hybrid DFT (HSE06) gives Ga1 Li1 Pt1 Zr1 (F-43m) a lattice constant a of 6.299 Å, a density of 9.646 g/cm³ and a mean distance to the nearest neighbour of 2.728 Å.

DFT-PBEsol predicts that TiCo2Al2 (R3m) (-3% uniaxial strain along [0001]) has a lattice constant a of 2.773 Å, a lattice constant c of 29.08 Å, a density of 5.652 g/cm³, a mean distance to the nearest neighbour of 2.428 Å, a shortest distance from Co to its first shell of neighbours of 2.424 Å and a longest distance from Co to its first shell of neighbours of 2.773 Å.

DFT (r2SCAN) gives Mg2 N4 Sb1 Sc1 (Pmn21) a calculated band gap of 2.80 eV.

vdW-DF2 gives Ir1 Sc1 Si2 Ti1 (C2/m) a density of states within about 0.2 eV of the Fermi level of 0.501 states/eV per atom.

HSEsol gives Al1 N1 Nb3 (Cmcm) a volume of 14.2 Å³ per atom.

HSEsol predicts that Fe1 Mn1 Ni5 Pt1 (Amm2) has a net magnetic moment of 1.44 μB per atom.

DFT (LDA) predicts that purple plague (gold dialuminide) (Fm-3m) (uniaxial strain ε = -2% along [110]) has a density of states within about 0.2 eV of the Fermi level of 0.292 states/eV per atom and a mean Fermi velocity of 11.17 10⁵ m/s.

TASK gives C1 N5 Nb3 Ti3 (P3m1) a density of states within about 0.4 eV of the Fermi level of 0.426 states/eV per atom.

SCAN predicts that Ba2 Bi2 O5 (Ima2) has a mean electron effective mass of 0.75 electron masses.

rev-vdW-DF2 gives Hf7 Ta1 (I4/mmm) (constrained to the TaNb7 lattice) a density of states within about 0.2 eV of the Fermi level of 1.275 states/eV per atom.

DFT-PBEsol predicts that Ga1 Ni1 Pt1 Rh1 (F-43m) has a net magnetic moment of 0.23 μB per atom.

DFT-PBEsol gives Y4AlSb5 (I4/m) a formation energy of -0.84 eV per atom.